According to DFT-LDA, a neutral Sc vacancy (9-fold site) in Sc2V2GeSi (P4mm) (24-atom cell, from the pure elements) (remark: doubtful: it includes the strain energy of another functional's geometry) has a formation energy of 3.7 eV.
According to r2SCAN meta-GGA, BiPd$_8$Sb$_3$Sr$_4$ (Fmm2) has a computed band gap of 0.0 eV.
According to r2SCAN meta-GGA, Co substituting for Ni (Co$_\text{Ni}$) in rhombohedral La$_2$MnNiO$_6$ (1 in every 4 substituted) has a net spin moment of the cell of 21 μB and a largest spin moment on one atom of 2.771 μB.
At the r2SCAN meta-GGA level, CuP$_4$ (P2$_1$/c) shows a lattice constant a of 4.901 Å, a lattice constant b of 4.916 Å, a lattice constant c of 7.051 Å, a density of 3.702 g/cm³, a mean distance to the nearest neighbour of 2.233 Å and a β of the conventional cell of 98.14 °.
According to MS0, CoNb$_3$RhV$_3$ (R3) has a volume of 15 Å³ per atom.
At the HSE06 hybrid DFT level, a neutral Au vacancy (11-fold site) in MgAu5Al (P4/mmm) (28-atom cell, from the pure elements) (remark: doubtful: it includes the strain energy of another functional's geometry) shows a formation energy of 0.9 eV.
At the r2SCAN+SOC level, Y6RhZn (C2/m) shows a density of states within about 0.4 eV of the Fermi level of 1.163 states/eV per atom.
According to MS1, P$_2$SbSr$_4$ (I$\bar{4}$2d) has a density of states within about 0.4 eV of the Fermi level of 0.761 states/eV per atom.
At the HISS level, a (100) slab of GeNi$_5$ (C2/m) (14.7 Å slab) (remark: doubtful: it includes the strain energy of another functional's geometry) shows a surface energy of 0.9 J/m².
At the DFT (PBEsol) level, Co$_3$MnTi$_4$ (P4/mmm) shows a computed band gap of 0.0 eV.
At the PBEsol+D3(BJ) level, In$_2$SSe (Imm2) (remark: doubtful: it includes the strain energy of another functional's geometry) shows a formation energy of -0.5 eV per atom.
According to HSE06 hybrid DFT, a (100) slab of Cu$_2$InPd$_8$ (C2/m) (13.2 Å slab) (remark: doubtful) has a density of states within about 0.2 eV of the Fermi level of 0.444 states/eV per atom.